Calculated properties

* the gas-phase ligand exchange Ni(CH2CHCH2)2 + AlH3 → NiH(CH2CHCH2) + AlH2(CH2CHCH2): PW6B95-D3(BJ)//ωB97X-D3(BJ) (remark: not checked against measurements) H(TS) − ΣH(isolated starting reactants) at 298 K for step 2 of 2 on the singlet path -98.9 kJ/mol
* bimolecular gas-phase exchange BBr3 + AlCl3 → BBr2Cl + AlBrCl2: ωB97M-V//ωB97X-D3(BJ) (remark: not checked against measurements) H(TS) − ΣH(isolated starting reactants) at 298 K for step 2 of 2 on the singlet path -30.8 kJ/mol
* the gas-phase abstraction CoCl2 + SiH3 → CoCl + SiH3Cl: PW6B95-D3(BJ)//ωB97X-D3(BJ) (remark: the same calculation in ωB97M-V missed its lab check on activation energies; the saddle lies below the separated products; part of the path wasn't followed, so the barrier may be higher) transition-state enthalpy at 298 K (relative to the separated reactants, triplet path) -135.6 kJ/mol
* gas-phase ligand exchange Ni(CH2CHCH2)Cp + Al(CH3)3 → Ni(CH3)Cp + Al(CH2CHCH2)(CH3)2: PBE0-D3(BJ)//ωB97X-D3(BJ) (remark: not checked against measurements; spin-contaminated) H(TS) − ΣH(isolated starting reactants) at 298 K for step 1 of 2 on the singlet path 30.1 kJ/mol
* the gas-phase oxidative addition MoCp(CO)(NO) + H2 → MoH2Cp(CO)(NO): ωB97M-V//ωB97X-D3(BJ) (ωB97X-V for some structures) (remark: this method missed its lab check on activation energies) transition-state enthalpy at 298 K (relative to the separated reactants, quintet path, step 2 of 2) 160.7 kJ/mol
* the gas-phase protolysis Pt(CH3)3Cp + HCl → Pt(CH3)2CpCl + CH4: r2SCAN-D4//ωB97X-D3(BJ) (remark: the same calculation in ωB97M-V missed its lab check on activation energies) H(TS) − ΣH(isolated starting reactants) at 298 K for step 2 of 2 on the singlet path 110.9 kJ/mol
* bimolecular gas-phase exchange HfCl4 + SiH2Cl2 → HfHCl3 + SiHCl3: CCSD(T)//ωB97X-D3(BJ) (remark: not checked against measurements; a lower saddle may exist; its basis overbinds saddles with such heavy atoms, so the barrier is probably too low) H(TS) − ΣH(isolated starting reactants) at 298 K for step 2 of 2 on the singlet path 111.9 kJ/mol
* bimolecular gas-phase exchange RhCl3 + BH3 → RhHCl2 + BH2Cl: PBE0-D3(BJ)//ωB97X-D3(BJ) (remark: not checked against measurements; a ground state's spin is unsure; part of the path wasn't followed, so the barrier may be higher) transition-state enthalpy at 298 K (relative to the separated reactants, triplet path) -87.7 kJ/mol
* gas-phase oxidative-addition pathway from CuCl + SiH2Cl2 to CuH(SiHCl2)Cl: ωB97M-V//ωB97X-D3(BJ) (remark: this method missed its lab check on activation energies; part of the path wasn't followed, so the barrier may be higher) transition-state enthalpy at 298 K (relative to the separated reactants, triplet path) 266.5 kJ/mol
* the gas-phase silylation Pt(CH3)2(CO)2 + SiH4 → Pt(SiH3)(CH3)(CO)2 + CH4: CCSD(T)//ωB97X-D3(BJ) (remark: not checked against measurements; its basis overbinds saddles with such heavy atoms, so the barrier is probably too low) H(TS) − ΣH(isolated starting reactants) at 298 K for step 2 of 2 on the singlet path 92.3 kJ/mol
* reaction of Rh(CH2CHCH2)(CO)2 with Si2H6 to form Rh(SiH3)(CO)2 and SiH3CH2CHCH2 in the gas phase: r2SCAN-D4//ωB97X-D3(BJ) (remark: not checked against measurements) H(TS) − ΣH(isolated starting reactants) at 298 K for step 1 of 2 on the singlet path 25.9 kJ/mol
* gas-phase oxidative-addition pathway from RhCl3 + SiH4 to RhH(SiH3)Cl3: PBE0-D3(BJ)//ωB97X-D3(BJ) (remark: the same calculation in ωB97M-V missed its lab check on activation energies; a ground state's spin is unsure) H(TS) − ΣH(isolated starting reactants) at 298 K for step 1 of 2 on the singlet path -54.4 kJ/mol